[r2SCAN meta-GGA] BaGe2NbN5 (P2_12_12_1): atomic volume = 15.3 Å³/atom
[r2SCAN meta-GGA] Zn3GaN3 (P-6m2): atomic volume = 11.6 Å³/atom
[r2SCAN+U+rVV10] InVI3 (R3c): formation energy = -0.56 eV atom⁻¹
[HSE06 hybrid DFT] Ba3YInSb4 (P2_12_12_1): theoretical bandgap energy = 1.51 eV
[r2SCAN meta-GGA] Cr3Co6NiH10 (C2/m): atomic volume = 6.9 Å³/atom
[HSE06 hybrid DFT] SbO(PO4) (C2/c): theoretical bandgap energy = 4.94 eV
[r2SCAN meta-GGA] CoPd2Se2 (Ibam): maximum magnetic moment on an individual atom = 1.02 μB, magnetization = 0.00 T, absolute value of the spin polarization at E_F = 0.00 %, lowest energy among non-FM spin configurations, referenced to FM = -17 meV per magnetic atom
[r2SCAN meta-GGA] Cr2SeS (P-6m2): atomic volume = 17.3 Å³/atom